Task: estimate the hybrid DFT (HSE06) result for a H–Na defect pair (Hᵢ–Na_Mg) in MgO (charge -1, spin 1/2, about C3v symmetry, nucleus: Mg with 6 O at 2.05 to 2.14 Å, 3.45 Å from the atom with the most spin, mean of 6 alike) (remark: this charge is never the stable one; the isotropic part lacks core polarization).
Answer: principal ²⁵Mg hyperfine value (smallest in size) -0.14 MHz, principal ²⁵Mg hyperfine value (middle in size) -0.25 MHz and principal ²⁵Mg hyperfine value (largest in size) -0.58 MHz

Task: estimate the hybrid DFT (HSE06) result for Mg on Ga's site next to Mn on Ga's site in wurtzite GaN (space group P63mc) (charge +1, spin 1, about Cs symmetry, nucleus: Mg with 4 N at 2.02 to 2.14 Å, part of the defect, 3.19 Å from the atom with the most spin) (remark: the isotropic part lacks core polarization).
Answer: principal ²⁵Mg hyperfine value (smallest in size) -0.90 MHz, principal ²⁵Mg hyperfine value (middle in size) -0.92 MHz and principal ²⁵Mg hyperfine value (largest in size) -1.46 MHz